LaCr2Si2C (P4/mmm); r2SCAN; formation energy from the elements -0.42 eV/atom
LiYbSb (Pnma); r2SCAN; formation energy from the elements -1.06 eV/atom
C10H12O4S (P21); r2SCAN+rVV10; formation energy from the elements -0.32 eV/atom
Tl2Sc2ZrSe6 (C2/m); r2SCAN+rVV10; formation energy from the elements -1.49 eV/atom
Y2PdPt (Pmc21); r2SCAN; formation energy from the elements -1.15 eV/atom
Ti4Ta2Al3N3 (C2/c); r2SCAN; formation energy from the elements -1.13 eV/atom
Bi2CdSe4 (C2/m); r2SCAN+rVV10; formation energy from the elements -0.52 eV/atom
TiPd2Pt (Amm2); r2SCAN; formation energy from the elements -0.76 eV/atom